Simulation summary

With r2SCAN, we obtain for K2CdOsO6 in Fm-3m (remark: the crystal is unstable) an energy to give off O2 of 1.35 eV per molecule.
Calculations on BaLa2Cu2O7 in I4/mmm with r2SCAN (remark: the crystal is unstable) yield an energy to give off O2 of 1.39 eV per molecule.